Computed values

Q: What does DFT (r2SCAN) give for Mg2Ni3Si (space group R-3m)?
A: The calculated band gap is 0.0 eV.

Task: estimate the hybrid DFT (HSE06) result for Li4O5Te (space group I4/m).
Answer: calculated band gap 4.8 eV

Task: estimate the vdW-DF3-opt2 result for ClInSeSn (space group Pmn2_1).
Answer: calculated band gap 0.8 eV

Task: estimate the G0W0 with spin-orbit coupling result for Bi2Li3LuS6 (space group P-3m1).
Answer: calculated band gap 1.7 eV

Task: estimate the DFT-PBEsol result for AlF6Na3 (space group R3).
Answer: calculated band gap 6.7 eV

Q: What does DFT (r2SCAN) give for GaNbNi (space group Cmcm)?
A: The calculated band gap is 0.0 eV.

Task: estimate the hybrid DFT (HSE06) result for Ba(ClO3)2·H2O (space group C2/c).
Answer: calculated band gap 7.1 eV

In the lab, HfS2 (P-3m1) shows a band gap of 1.96 eV (indirect).
Task: estimate the HSE06+D3 result for 1T-HfS2.
Answer: calculated band gap 1.6 eV

Task: estimate the hybrid DFT (HSE06) result for Ba5C12N12O12Sr (space group R32).
Answer: calculated band gap 6.0 eV

Q: What does r²SCAN+rVV10 give for Se2TlY (space group R3m)?
A: The calculated band gap is 1.3 eV.

Task: estimate the DFT (r2SCAN) result for AlCdLi2 (space group F-43m) (spin-unpolarized).
Answer: calculated band gap 0.0 eV

Task: estimate the DFT (r2SCAN) result for Sr2AgReO6 (space group P21/c).
Answer: calculated band gap 1.5 eV